r2SCAN+D3(BJ) predicts that ZrHf$_2$S$_4$Se$_2$ (space group Cm) (remark: doubtful) has an electron band mass of 0.59 m_e.
DFT (LDA) predicts that Sn$_4$ZrS$_{10}$ (space group C2/m) (remark: doubtful) has an electron band mass of 1.33 m_e.
r2SCAN+D3(BJ) gives gallium(III) sulfide (space group Cmc2$_1$) (remark: doubtful) an electron band mass of 0.59 m_e.
r2SCAN+D3(BJ) predicts that a 2D sheet of SiAsS (space group P$\bar{1}$) (4-layer) has an electron band mass of 0.39 m_e.
DFT (LDA) predicts that ReNa$_2$RbO$_4$ (space group I$\bar{4}$) (remark: doubtful) has an electron band mass of 3.60 m_e.
r2SCAN+D3(BJ) gives ZrSi3S8 (space group P-3m1) an electron band mass of 0.37 m_e.
hybrid DFT (HSE06) gives CuAlSeTe (space group Cc) an electron band mass of 0.15 m_e.
r2SCAN+rVV10 predicts that Mo$_2$S$_3$Te (space group Pmc2$_1$) (remark: doubtful) has an electron band mass of 0.63 m_e.
DFT (r2SCAN) gives a 2D sheet of ZnPbTe$_2$ (space group P3m1) (2-layer) an electron band mass of 0.11 m_e.
DFT-PBEsol gives CdLi$_2$GeS$_4$ (space group Fmm2) (remark: doubtful: it relaxed to a cell whose proportions differ from the given one's by over 8%) an electron band mass of 0.25 m_e.
DFT-PBEsol gives Pb4Sn2Mg2Te3S5 (space group P1) (remark: doubtful) an electron band mass of 0.27 m_e.
TASK predicts that Fr2TeS2 (space group Cmc21) has an electron band mass of 0.67 m_e.